Computed values

Cu2NiO2 (copper nickel oxide) in C2/c by Boltzmann equation in r²SCAN+U -> wave-like tunneling fraction of the lattice thermal conductivity at 300 K from the Boltzmann transport equation with r2SCAN+U 4.00 %, r2SCAN+U BTE mode-averaged phonon linewidth normalized by frequency at 300 K 1.70 %
ordered Mg0.5Cd0.5Se(001) surface in P-4m2 by r2SCAN -> surface energy γ 0.53 J/m^2
AgZnInSe3 in Cc, carriers: holes by HSE06 with spin-orbit coupling where it matters, at 300 K -> valence-band DOS effective mass m_d* from HSE06 0.76 mₑ
MgHgCd2Se4 in I-42m by r2SCAN -> r2SCAN electron-phonon coupling constant λ at a doping of 0.1 holes per atom 0.30, r2SCAN ω_ln for hole doping of 0.1 per atom 6.1 meV, r2SCAN superconducting transition temperature from anisotropic theory with 0.1 holes per atom 0.0 K, r2SCAN T_c for p-type doping of 0.1 holes per atom 0.0 K
Hf3N (hafnium nitride) in R-3c by Ziman's formula (on r²SCAN's electron-phonon coupling, with PBEsol's spin-orbit correction) -> phonon-limited TCR at 300 K (r2SCAN, including any SOC correction) 0.379 % per K
Sr2V3O9 in Cc, (010) surface by r2SCAN -> ionization potential 5.01 eV
TaIBr4 in P-1 by HSE06 -> computed energy gap 2.54 eV
Y-Pt-Al compound YPtAl in Pnma by r2SCAN -> charge-current spin polarization P_j (majority spin positive) 0.00 %, smallest principal plasma frequency 2.88 eV, largest plasma energy ħω_p along any direction 3.86 eV, ρλ product 19.4 10⁻¹⁶ Ω m², resistivity–mean free path product along the most favorable axis 16.8 10⁻¹⁶ Ω m², ρ_0λ along the worst transport axis 25.5 10⁻¹⁶ Ω m²
BaMg2P2 (barium magnesium phosphide) in P-3m1 by r2SCAN -> bulk modulus B 55 GPa
Tb2CTe in P63/mmc by Boltzmann equation in r²SCAN -> relative coherence contribution to the lattice thermal conductivity at 300 K (BTE, r2SCAN) 2.95 %, average phonon linewidth-to-frequency ratio at 300 K from the Boltzmann transport equation with r2SCAN 2.42 %
Y2TiN2 (yttrium titanium nitride) in R-3m by r2SCAN -> computed energy gap 0.00 eV
MgMnTiS4 (magnesium manganese titanium sulfide) in Imma by r2SCAN -> TD-DFT optical penetration depth δ_p at λ = 30.4 nm 46.8 nm, TD-DFT optical penetration depth δ_p at λ = 58.4 nm 15.3 nm, R(30.4 nm) from TDDFT 0.10 %, R(58.4 nm) from TDDFT 10.7 %
KAu3In4 in C2/m by r2SCAN -> theoretical density 9.37 g/cc, decomposition energy (negative if stable) 28 meV/atom, atomization energy per atom 2.91 eV/atom, DOS(E_F) 0.36 per eV per atom
full-Heusler TiFe2Si by r²SCAN+rVV10 -> computed Kane energy at the minimum direct band gap 1.05 eV
Dy-Ni-Zn compound DyNiZn in P-62m by r2SCAN -> modulus of rigidity 34 GPa, modulus of elasticity 91 GPa
Sb4PSe7 in P-3m1, wavelength: 550, thickness: 10 by r2SCAN -> minimum plasma frequency over polarization directions 1.43 eV, ω_p,mid/ω_p,max (principal values) 1, reflectance (550 nm) 68 %, −Re(ε)/Im(ε) at a wavelength of 550 nm 0.21, lightness index L* 86, colour coordinate a* -2
In2Ti2O7 (indium titanium oxide) in Pnma by r2SCAN -> computed energy gap 1.56 eV
ScTa3O9 in P21/m by r2SCAN -> modulus of rigidity 71 GPa, modulus of elasticity 184 GPa
Zr4Zn2O in C2/m, (31-1) surface by PBEsol -> surface energy γ 1.68 J/m^2
BaCu2GeS4 in P3121 by r2SCAN -> enthalpy of formation -0.97 eV/atom
Ca-Ni-In compound Ca2Ni2In in C2/c by G0W0 from r²SCAN -> τ_e at 2 eV (G₀W₀) 5.7 fs, electron IMFP at 2 eV (G0W0) 1.6 nm, electron IMFP at 5 eV (G0W0) 0.4 nm, G0W0 hole lifetime at 2 eV 3.1 fs, hole IMFP at 2 eV (G0W0) 0.3 nm
Mg-Zn-Ga compound Mg3ZnGa3 in C2/m, (20-1) surface plane by PBEsol -> electron work function 3.84 eV
BeMgSi2P4 in I-4 by r²SCAN+rVV10 -> theoretical density 2.37 g/cc, decomposition energy (negative if stable) 54 meV/atom, atomization energy per atom 4.12 eV/atom
YBiCr2O8 (yttrium bismuth chromium oxide) in F222 by r²SCAN+U -> modulus of rigidity 43 GPa, modulus of elasticity 115 GPa
weberite Ca2Sb2O7 by r²SCAN+rVV10, harmonic -> r2SCAN frequency of the lowest optical mode at Γ (negative values denote imaginary frequencies) 86 1/cm, largest vibrational wavenumber at the Brillouin-zone centre (r2SCAN, LO shift omitted) 849 1/cm, DFT (r2SCAN) frequency of the lowest-lying period-doubling lattice mode (imaginary taken as negative) 58 1/cm, max. imag. phonon freq. (r2SCAN, listed as negative, 0 if none) 0 1/cm, r²SCAN maximum phonon frequency ω_max 864 1/cm, centre of gravity of the r²SCAN vibrational density of states 370 1/cm
orthorhombic Ca2Si in Pnma by an independent-particle absorption spectrum (r²SCAN, shifted to HSE06's gap) (remark: 0.56 eV above the gap) -> absorption onset (α = 1 μm⁻¹) 1.11 eV
Ho2SiI2 in R-3m by HSE06 (remark: 4f levels left out) -> computed smallest direct band-gap energy E_g,dir 0.92 eV
BiSb2Te4 in R-3m by r2SCAN -> Fermi velocity (RMS average) 7.70 10⁵ m/s, Drude plasma frequency for E ∥ a 5.44 eV, plasma energy along the b direction 5.44 eV, ω_p (E ∥ c) 3.66 eV, average in-plane plasma frequency (r2SCAN) 5.44 eV
W-Ru compound WRu2 in P2_1/m by r²SCAN, intrinsic part, bands filled at 300 K -> r2SCAN SHC 31 ħ/e S/cm, r²SCAN intrinsic SHC for a spin current polarized along its flow direction 223 ħ/e S/cm
La-Ni-Cu-Sn compound LaNiCuSn2 in P4/nmm, (101) surface plane, spin-unpolarized by r2SCAN -> surface energy γ 1.13 J/m^2
Zr4N3 (zirconium nitride) in C2/m, (31-1) surface plane by r2SCAN -> electron work function 2.79 eV
Tb-Pt-Cu compound TbPt2Cu3 in P6/mmm, (11-21) surface plane by r2SCAN -> electron work function 4.24 eV